First-principles data

- ligand-exchange pathway from Ti(CH₃)I₃ + Al(CH₃)₃ to Ti(CH₃)₂I₂ + Al(CH₃)₂I in the gas phase: ωB97M-V//ωB97X-D3(BJ) (remark: not checked against measurements) reaction enthalpy at 298 K -2.4 kJ/mol, Gibbs energy of reaction at 100 °C and 1 bar -10.5 kJ/mol, Gibbs energy of reaction at 200 °C and 1 bar -13.3 kJ/mol, Gibbs energy of reaction at 300 °C and 1 bar -16.3 kJ/mol, Gibbs energy of reaction at 400 °C and 1 bar -19.4 kJ/mol
- ligand-exchange pathway from WH₂Br₃ + BH₃ to WH₃Br₂ + BH₂Br in the gas phase: PW6B95-D3(BJ)//ωB97X-D3(BJ) (remark: not checked against measurements; strong spin-orbit coupling is left out) reaction enthalpy at 298 K 30.1 kJ/mol
- vapor-phase conversion of RhH(PF₃)₃ into RhH₂(SiHCl₂)(PF₃)₃ via SiH₂Cl₂ oxidative addition: r2SCAN-D4//ωB97X-D3(BJ) (remark: the same calculation in ωB97M-V missed its lab check on transition metals' reaction enthalpies) reaction enthalpy at 298 K -112.3 kJ/mol
- WO₂Cl₂ + GeH₂ → WO₂(GeH₂Cl)Cl (insertion, gas phase): CCSD(T)//ωB97X-D3(BJ) (remark: the same calculation in ωB97M-V missed its lab check on transition metals' reaction enthalpies) reaction enthalpy at 298 K -130.4 kJ/mol
- W(CH₂)(CH₃)₅ + H₂ abstraction channel of the gas-phase H + W(CH₃)₆ reaction: PBE0-D3(BJ)//ωB97X-D3(BJ) (remark: the same calculation in ωB97M-V missed its lab check on transition metals' reaction enthalpies; a species has a lower, rearranged form) reaction enthalpy at 298 K -24.1 kJ/mol
- the gas-phase abstraction Rh(EtCp)(CO)2 + CH3 → Rh(cyclo[C(CH2CH2)CHCHCHCH])(CO)2 + CH4: PBE0-D3(BJ)//ωB97X-D3(BJ) (remark: the same calculation in ωB97M-V missed its lab check on transition metals' reaction enthalpies) reaction enthalpy at 298 K -17.3 kJ/mol
- gas-phase conversion of MoF₆ to Mo(CH₃S)F₅ via protonolysis by CH₃SH with release of HF: CCSD(T)//ωB97X-D3(BJ) (remark: the same calculation in ωB97M-V missed its lab check on transition metals' reaction enthalpies) reaction enthalpy at 298 K 12.5 kJ/mol
- gas-phase abstraction Si(CH3)3(N(CH3)2) + O → Si(CH3)3(N(CH2)(CH3)) + OH: PW6B95-D3(BJ)//ωB97X-D3(BJ) reaction enthalpy at 298 K -54.4 kJ/mol
- gas-phase conversion of Sn(CH₃)₂(NH₂)₂ to Sn(CH₃)(NH₂)₃ via protonolysis by NH₃ with release of CH₄: r2SCAN-D4//ωB97X-D3(BJ) reaction enthalpy at 298 K -27.0 kJ/mol
- gas-phase ligand exchange Ir(acac)(cod) + Al(CH3)2Cl → Ir(cod)Cl + Al(acac)(CH3)2, acac: acetylacetonate, cod: 1,5-cyclooctadiene: PW6B95-D3(BJ)//ωB97X-D3(BJ) (remark: not checked against measurements) reaction enthalpy at 298 K -33.3 kJ/mol
- the gas-phase protolysis Pt(CH2CHCH2)2 + CH3SH → Pt(CH2CHCH2)(CH3S) + CH3CHCH2: r2SCAN-D4//ωB97X-D3(BJ) (remark: the same calculation in ωB97M-V missed its lab check on transition metals' reaction enthalpies) reaction enthalpy at 298 K -18.2 kJ/mol
- gas-phase reaction Ru(C2H5)Cp(CO)2 + SiCl(OSiH3)3 → Ru(C2H5)Cl(CO)2 + Si(OSiH3)3(cyclo[CHCHCHCHCH]), second reactant: a molecular model of a chloride; surface modeled: silica: ωB97M-V//ωB97X-D3(BJ) (remark: not checked against measurements) reaction enthalpy at 298 K 171.8 kJ/mol, Gibbs energy of reaction at 100 °C and 1 bar 170.4 kJ/mol, Gibbs energy of reaction at 200 °C and 1 bar 169.2 kJ/mol, Gibbs energy of reaction at 300 °C and 1 bar 167.9 kJ/mol, Gibbs energy of reaction at 400 °C and 1 bar 166.4 kJ/mol
- O-atom transfer Ir(CH₂CHCH₂)(CO)₂(g) + N₂O(g) → IrO(CH₂CHCH₂)(CO)₂(g) + N₂(g): r2SCAN-D4//ωB97X-D3(BJ) (remark: the same calculation in ωB97M-V missed its lab check on transition metals' reaction enthalpies) reaction enthalpy at 298 K -49.6 kJ/mol
- the gas-phase oxidative addition Pt(acac)2 + CH4 → PtH(acac)2(CH3), acac: acetylacetonate: PBE0-D3(BJ)//ωB97X-D3(BJ) (remark: the same calculation in ωB97M-V missed its lab check on transition metals' reaction enthalpies) reaction enthalpy at 298 K 61.1 kJ/mol
- gas-phase conversion of Nb(CH₃)₃Cl₂ to Nb(CH₃)₃ClI via protonolysis by HI with release of HCl: PW6B95-D3(BJ)//ωB97X-D3(BJ) (remark: the same calculation in ωB97M-V missed its lab check on transition metals' reaction enthalpies) reaction enthalpy at 298 K 15.8 kJ/mol
- ligand-exchange pathway from AlF₃ + GeH₄ to AlHF₂ + GeH₃F in the gas phase: ωB97M-V//ωB97X-D3(BJ) (remark: not checked against measurements) reaction enthalpy at 298 K 108.7 kJ/mol, Gibbs energy of reaction at 100 °C and 1 bar 100.5 kJ/mol, Gibbs energy of reaction at 200 °C and 1 bar 98.3 kJ/mol, Gibbs energy of reaction at 300 °C and 1 bar 96.1 kJ/mol, Gibbs energy of reaction at 400 °C and 1 bar 93.8 kJ/mol
- ligand-exchange pathway from Ta(CH₃)₃Cl₂ + GeH₄ to TaH(CH₃)₂Cl₂ + GeH₃CH₃ in the gas phase: r2SCAN-D4//ωB97X-D3(BJ) (remark: not checked against measurements) reaction enthalpy at 298 K 11.9 kJ/mol
- gas-phase reaction CHCCHCCO → CHCCCCO + H: CCSD(T)//PBE0-D3(BJ) reaction enthalpy at 298 K 352.3 kJ/mol
- ligand-exchange pathway from CrO₂Cl₂ + AlI₃ to CrO₂ClI + AlClI₂ in the gas phase: PBE0-D3(BJ)//ωB97X-D3(BJ) (remark: not checked against measurements) reaction enthalpy at 298 K -20.1 kJ/mol
- vapor-phase conversion of MoI₄ into MoH(CH₃O)I₄ via CH₃OH oxidative addition: ωB97M-V//ωB97X-D3(BJ) (remark: this method missed its lab check on transition metals' reaction enthalpies) reaction enthalpy at 298 K 87.9 kJ/mol, Gibbs energy of reaction at 100 °C and 1 bar 145.3 kJ/mol, Gibbs energy of reaction at 200 °C and 1 bar 161.1 kJ/mol, Gibbs energy of reaction at 300 °C and 1 bar 176.7 kJ/mol, Gibbs energy of reaction at 400 °C and 1 bar 192.2 kJ/mol
- the gas-phase ligand exchange SiHCl2CH2CH3 + Zn(C2H5)2 → SiCl2(CH2CH3)2 + ZnH(C2H5): r2SCAN-D4//ωB97X-D3(BJ) (remark: not checked against measurements) reaction enthalpy at 298 K -41.5 kJ/mol
- ligand-exchange pathway from In(C₂H₅)F₂ + Zn(C₂H₅)₂ to In(C₂H₅)₂F + Zn(C₂H₅)F in the gas phase: r2SCAN-D4//ωB97X-D3(BJ) (remark: not checked against measurements) reaction enthalpy at 298 K -33.6 kJ/mol
- gas-phase conversion of AlCl₃ to Al(CH₃S)Cl₂ via protonolysis by CH₃SH with release of HCl: PBE0-D3(BJ)//ωB97X-D3(BJ) reaction enthalpy at 298 K 41.6 kJ/mol
- ligand-exchange pathway from TiH₃I + SiH₄ to TiH₄ + SiH₃I in the gas phase: ωB97M-V//ωB97X-D3(BJ) (remark: not checked against measurements) reaction enthalpy at 298 K 114.1 kJ/mol, Gibbs energy of reaction at 100 °C and 1 bar 115.0 kJ/mol, Gibbs energy of reaction at 200 °C and 1 bar 115.2 kJ/mol, Gibbs energy of reaction at 300 °C and 1 bar 115.3 kJ/mol, Gibbs energy of reaction at 400 °C and 1 bar 115.4 kJ/mol
- gas-phase conversion of GaH₂(C₂H₅) to GaH₃ via protonolysis by H₂ with release of C₂H₆: CCSD(T)//ωB97X-D3(BJ) reaction enthalpy at 298 K -25.0 kJ/mol
- gas-phase ligand exchange TiH(N(CH3)2)2Cl + SiH4 → TiH2(N(CH3)2)2 + SiH3Cl: r2SCAN-D4//ωB97X-D3(BJ) (remark: not checked against measurements) reaction enthalpy at 298 K 141.8 kJ/mol
- gas-phase silylation Rh(hfac)(CO)2 + SiH2Cl2 → Rh(SiHCl2)(CO)2 + Hhfac, Hhfac: hexafluoroacetylacetone (enol), hfac: hexafluoroacetylacetonate: PBE0-D3(BJ)//ωB97X-D3(BJ) (remark: not checked against measurements; an atom bridges the metal and another atom in the product) reaction enthalpy at 298 K 84.1 kJ/mol
- ligand-exchange pathway from MoO₂(C₂H₅)Br + Zn(C₂H₅)₂ to MoO₂(C₂H₅)₂ + Zn(C₂H₅)Br in the gas phase: PBE0-D3(BJ)//ωB97X-D3(BJ) (remark: not checked against measurements) reaction enthalpy at 298 K -38.7 kJ/mol
- the gas-phase oxidative addition Pt(CH3)2(CO)2 + HI → PtH(CH3)2I(CO)2: ωB97M-V//ωB97X-D3(BJ) (remark: this method missed its lab check on transition metals' reaction enthalpies; the path may end in a higher isomer of the product) reaction enthalpy at 298 K -17.9 kJ/mol, Gibbs energy of reaction at 100 °C and 1 bar 38.1 kJ/mol, Gibbs energy of reaction at 200 °C and 1 bar 53.5 kJ/mol, Gibbs energy of reaction at 300 °C and 1 bar 68.9 kJ/mol, Gibbs energy of reaction at 400 °C and 1 bar 84.2 kJ/mol
- ligand-exchange pathway from IrCl(CO)₃ + SiH₂I₂ to IrI(CO)₃ + SiH₂ClI in the gas phase: ωB97M-V//ωB97X-D3(BJ) (remark: not checked against measurements) reaction enthalpy at 298 K -49.1 kJ/mol, Gibbs energy of reaction at 100 °C and 1 bar -49.8 kJ/mol, Gibbs energy of reaction at 200 °C and 1 bar -50.0 kJ/mol, Gibbs energy of reaction at 300 °C and 1 bar -50.2 kJ/mol, Gibbs energy of reaction at 400 °C and 1 bar -50.3 kJ/mol
- ligand-exchange pathway from PtH₃F₃ + BH₃ to PtH₄F₂ + BH₂F in the gas phase: ωB97M-V//ωB97X-D3(BJ) (remark: not checked against measurements; a species has a lower, rearranged form; strong spin-orbit coupling is left out; a species is a high-lying triplet, not what would really form) reaction enthalpy at 298 K -251.0 kJ/mol, Gibbs energy of reaction at 100 °C and 1 bar -257.8 kJ/mol, Gibbs energy of reaction at 200 °C and 1 bar -259.5 kJ/mol, Gibbs energy of reaction at 300 °C and 1 bar -261.2 kJ/mol, Gibbs energy of reaction at 400 °C and 1 bar -262.9 kJ/mol
- the gas-phase insertion W(CH3)6 + SiH2 → W(SiH2CH3)(CH3)5: PBE0-D3(BJ)//ωB97X-D3(BJ) (remark: the same calculation in ωB97M-V missed its lab check on transition metals' reaction enthalpies) reaction enthalpy at 298 K -300.8 kJ/mol